{"compound": "La2CuAl3", "space_group": "Fmmm", "method": "r2SCAN meta-GGA", "absorption of a small sphere in water (400 to 700 nm) [μm²/μm³]": 19, "absorption of a small sphere in water (700 to 1350 nm) [μm²/μm³]": 7.2}
{"compound": "MgRu2As2", "space_group": "I4/mmm", "method": "r2SCAN meta-GGA", "nearest neighbours (Ru–As) [Å]": 2.40, "nearest neighbours (Mg–Ru) [Å]": 3.20}
{"compound": "C3H3N7O3", "space_group": "P-1", "method": "r2SCAN+rVV10", "energy above hull [meV/atom]": 579, "cohesive energy [eV/atom]": 4.48, "density [g/cm³]": 1.84}
{"compound": "CsSmGeSe4", "space_group": "P2_12_12_1", "method": "r2SCAN+rVV10", "hole mass (along b) [m_e]": 0.29, "hole mass (along a) [m_e]": 3.1, "hole mass (along c) [m_e]": 11}
{"compound": "C14H12ClNO2S", "space_group": "P-1", "method": "HSE06 hybrid DFT", "calculated least direct gap [eV]": 4.09, "calculated band gap with spin-orbit coupling [eV]": 3.97}
{"compound": "Ti6CoAs2", "space_group": "P-62m", "method": "r2SCAN meta-GGA", "states at the Fermi level [per eV per atom]": 0.58}
{"compound": "CuScSnSe3", "space_group": "Cmcm", "method": "HSE06 hybrid DFT", "calculated band gap [eV]": 1.33}
{"compound": "Bi4In2S9", "space_group": "P-3c1", "method": "r2SCAN+SOC", "valence spin splitting [meV]": 0.00, "valence spin splitting coefficient α [eV Å]": 0.00, "conduction spin splitting [meV]": 0.00, "conduction spin splitting coefficient α [eV Å]": 0.00}
{"compound": "C5H7NO3", "space_group": "Fdd2", "method": "r2SCAN+rVV10 shifted to the HSE06 gap", "onset of direct absorption at 1 per μm [eV]": 5.11, "calculated onset above band gap [eV]": 0.03, "onset of direct absorption at 10 per μm [eV]": 5.11, "direct absorption at 589 nm [per μm]": 0.00, "efficiency of an ideal solar cell 0.5 μm thick by direct absorption [%]": 0.0}
{"compound": "TaIr3", "space_group": "P6_3/mmc", "method": "r2SCAN meta-GGA", "bulk modulus [GPa]": 351}
{"compound": "KMoO(PO4)Cl", "space_group": "P4/nmm", "method": "HSE06 hybrid DFT", "calculated least direct gap [eV]": 2.86}
{"compound": "Ca2RhPdP2", "space_group": "Pmc2_1", "method": "r2SCAN meta-GGA", "permittivity at 633 nm (ε1)": 3.3, "permittivity at 633 nm (ε2)": 15}